When KBa2CeF8 [I-4m2] is calculated with r²SCAN+U, the per-atom electron population of the occupied K(3p) states is 6.0, the occupied K 3p band center relative to the valence band maximum is -13.27 eV, the per-atom electron population of the occupied Ba(5p) states is 5.9, the occupied Ba 5p band center relative to the valence band maximum is -12.41 eV, the per-atom electron population of the occupied Ce(5d) states is 0.9 and the occupied Ce 5d band center relative to the valence band maximum is -5.82 eV.

We ran r²SCAN on La3Nb8O24 [C2/m] and found that its DOS at the Fermi level is 0.081 per eV per atom.

When Sr$_{4}$HgSn$_{2}$ [#166] is calculated with r²SCAN, the distance to the convex hull is 6 meV/atom, the cohesive energy E$_{c}$ is 2.76 eV per atom, the mass per unit volume is 5.05 g/cm3 and the ΔE$_{f}$ with SOC is -0.747 eV per atom.

When ScIrSi$_{2}$ [#62] is calculated with r²SCAN, the per-atom electron population of the occupied Sc(3d) states is 2.0, the occupied Sc 3d band center relative to the Fermi level is -2.75 eV, the per-atom electron population of the occupied Ir(5d) states is 8.1, the occupied Ir 5d band center relative to the Fermi level is -3.90 eV, the per-atom electron population of the occupied Si(3p) states is 2.9 and the occupied Si 3p band center relative to the Fermi level is -4.50 eV.

When C$_{13}$H$_{14}$N$_{2}$ [#2] is calculated with r²SCAN+rVV10 shifted to the HSE06 gap, the direct-transition absorption onset at α = 1 × 10⁴ cm⁻¹ is 3.88 eV, the calculated absorption onset energy minus bandgap is 0.00 eV, the direct-transition absorption onset at α = 10 × 10⁴ cm⁻¹ is 4.12 eV, the direct contribution to the absorption coefficient at 589 nm is 0.00 per μm and the theoretical maximum power conversion efficiency of a 0.5 μm thick solar cell from direct absorption is 0.1 %.

We ran r²SCAN+rVV10 on LiAgCeBr$_{6}$ [#163] and found that its E$_{f}$ is -1.5 eV per atom.

When Ti5Sn2Sb [Pbam] is calculated with r²SCAN, the plasma frequency is 2.14 eV, the rms Fermi velocity ⟨v_F²⟩^(1/2) is 2.34 ×10⁵ m/s, the ρλ is 26.0 ×10⁻¹⁶ Ω m², the ħω_p,min is 2.03 eV, the Drude plasma energy (maximum over directions) is 2.23 eV and the resistivity–mean free path product along the best axis is 24.3 ×10⁻¹⁶ Ω m².

We ran r²SCAN+rVV10 shifted to the HSE06 gap on Cs2AgLuCl6 [Fm-3m] and found that its direct-transition absorption onset at α = 10 × 10⁴ cm⁻¹ is 6.10 eV, its direct contribution to the absorption coefficient at 589 nm is 0.00 per μm and its theoretical maximum power conversion efficiency of a 0.5 μm thick solar cell from direct absorption is 0.0 %.

We ran HSE06 on LaAgAu4 [F-43m] and found that its calculated E$_{g}$ is 0.0 eV.

When Ba2ZrTe2S2 [I4/mmm] is calculated with r²SCAN+rVV10 shifted to the HSE06 gap, the calculated absorption onset energy minus bandgap is 0.81 eV, the direct-transition absorption onset at α = 10 × 10⁴ cm⁻¹ is 1.98 eV, the direct contribution to the absorption coefficient at 589 nm is 12 per μm and the theoretical maximum power conversion efficiency of a 0.5 μm thick solar cell from direct absorption is 9.1 %.

When La2Ir3CuGe4 [P-4m2] is calculated with r²SCAN, the EFG tensor eigenvalue V$_{zz}$ for La is 6.02 ×10²¹ V/m², the asymmetry parameter η of the La EFG tensor is 0.78, the absolute value of eQV_zz/h at the lanthanum nucleus is 30.0 MHz, the highest-frequency La NQR line is 6.00 MHz, the EFG tensor eigenvalue V$_{zz}$ for Cu is 3.05 ×10²¹ V/m² and the asymmetry parameter η of the Cu EFG tensor is 0.00.

We ran r²SCAN on MgAu$_{7}$Ga$_{2}$Bi$_{2}$ [#12] and found that its per-atom electron population of the occupied Bi(6s) states is 1.9, its occupied Bi 6s band center relative to the Fermi level is -10.85 eV, its per-atom electron population of the occupied Bi(6p) states is 3.1 and its occupied Bi 6p band center relative to the Fermi level is -3.08 eV.

When Cs$_{2}$NaV$_{3}$F$_{12}$ [#148] is calculated with r²SCAN+U shifted to the HSE06 gap, the static index of refraction (electronic only) is 1.51, the electronic part of the relative permittivity (ε$_{el}$) is 2.28, the n(589 nm) is 1.53, the zero-frequency electronic birefringence Δn(0) is 0.034, the optical birefringence at 589 nm is 0.024 and the V$_{d}$ is 27.

When BiInSbO$_{6}$ [#102] is calculated with r²SCAN, the per-atom electron population of the occupied O(2p) states is 5.0 and the occupied O 2p band center relative to the Fermi level is -3.59 eV.

When La$_{5}$Sn$_{3}$P [#193] is calculated with r²SCAN, the mean atoms-in-molecules (AIM) basin volume for La is 25.7 Å3, the mean atoms-in-molecules (AIM) basin volume for Sn is 44.9 Å3 and the mean atoms-in-molecules (AIM) basin volume for P is 28.1 Å3.

When RbBeSnBr$_{5}$ [#15] is calculated with r²SCAN+rVV10, the mean atoms-in-molecules (AIM) basin volume for Rb is 29.9 Å3, the mean atoms-in-molecules (AIM) basin volume for Be is 2.2 Å3, the mean atoms-in-molecules (AIM) basin volume for Sn is 23.9 Å3 and the mean atoms-in-molecules (AIM) basin volume for Br is 41.1 Å3.